DFT results

Formula, Symmetry, Case, Functional, Remark, m_e* [mₑ], measured
15R-SiC, -, -, AM05, -, 0.35, electron mass 1 m_e (15R)
trigonal BeCd3S2Se2, P3m1, "ε_biax = +1% in the (11-20) plane, all other strains zero", DFT (PBE), -, 0.13, -
tetragonal NaAgSe, P4/nmm, -, r2SCAN meta-GGA, -, 0.12, -
rhombohedral ordered Sc0.5In0.25Al0.25N, R-3m, -1.2% equibiaxial strain in (0001), DFT (PBE), -, 0.50, -
w-BN, -, under uniaxial strain of +3% in the [0001] direction, DFT-LDA, -, 0.42, -
Sc7InN8, C2/m, "+1% biaxial strain in the (010) plane, other dimensions held", DFT (PBE), doubtful, 0.29, -
Zn3Te2S, Cmc21, -, r2SCAN meta-GGA, -, 0.14, -
tetragonal CsPbClBr2, P4/mmm, -, LAK, -, 0.26, -
CuTaS3, Pnma, "-2.25% uniaxial strain along [001], other dimensions held", GLLB-SC, -, 0.92, -
rhombohedral ordered Na0.5Li0.5SbF6, R-3m, "ε_biax = +1.6% in the (10-10) plane, all other strains zero", RPBE, -, 1.17, -
monoclinic TaNSe, C2/m, -, SCAN, -, 0.78, -
tetragonal ScGaP2O8, P-4, "ε_biax = +2% in the (001) plane, all other strains zero", DFT (PBEsol), -, 0.73, -
trigonal Mg2CdZn3O6, P3m1, -, DFT (PBE), -, 0.22, -
monoclinic TiGe3O8, C2/m, +1% equibiaxial strain in (010), DFT (PBE), -, 1.22, -
tetragonal AlNbO4, P-4m2, P = 10 GPa, DFT (PBE), doubtful, 0.72, -
orthorhombic Te6O11Br2, Cmcm, -, r2SCAN meta-GGA, -, 0.92, -
monoclinic Sb2AsPO10, C2, "-2.25% strain along the [001] axis, no transverse cell relaxation", DFT (PBE), -, 0.54, -
YSc2Ga2N5, R-3m, -, RPBE, -, 0.41, -
trigonal TiSiC2, P3m1, +2% equibiaxial strain in (0001), DFT-LDA, doubtful, 0.80, -
trigonal ordered ZnS0.625Se0.375, P3m1, "+2% strain along the [1-100] axis, no transverse cell relaxation", r2SCAN meta-GGA, -, 0.17, -
trigonal SrZn2P2, P-3m1, -, DFT-LDA, -, 0.31, -
InScN2, P3m1, -, LAK, -, 0.23, -
Ba2PbSn3O9, P4/mmm, at 7.5 GPa, DFT (PBE), -, 0.22, -
tetragonal Cs2LiBiBr6, P4/mmm, -, DFT (PBEsol), -, 0.17, -
Ba2ZnMoO6, Fm-3m, -0.75% biaxial strain in the (001) plane, DFT (PBEsol), doubtful, 1.41, -
ScYAl2O6, P-3m1, -, DFT (PBE), -, 0.42, -
CsH2AsO4, P21, -, PBE+D3(BJ), -, 0.59, -
SrHfS3, Pm-3m, -, DFT (PBE), -, 0.23, -
SnSi2O6, C2, +2.4% biaxial strain in the (100) plane, DFT (PBEsol), -, 0.58, -
rhombohedral ordered Mg0.5Zn0.5O, R-3m, +1% equibiaxial strain in (0001), RPBE, -, 0.25, -
monoclinic NaHZr2O5, Cm, -, DFT (PBE), -, 1.43, -
orthorhombic ordered W0.5Mo0.5S2, Pmma, -, GFN1-xTB (tight binding), doubtful: it relaxed to a cell whose proportions differ from the given one's by over 8%, 0.76, -